Calculated properties

We ran r2SCAN+rVV10 on BF3 adsorbed on a free monolayer of MoS2, with one top S in 16 missing (coverage 0.72 per nm², intact) and found that its shortest adsorbate-surface B(ads)···S(surf) contact (non-bonded) is 3.05 Å and its largest change in boron-fluorine bond length on adsorption is 0.005 Å.